First-principles data

r²SCAN+rVV10 with HSE06 band edges predicts that interstitial Mg in BiSbTe3 (space group P2/m) (an ordered alloy, with the pure elements as reservoirs) (remark: an unsure finite-size correction; a lower state may be missing; not checked against measurements) has a defect formation enthalpy with the Fermi energy at midgap of -0.92 eV and an energetically most favorable charge state, Fermi level halfway between VBM and CBM of 2 e.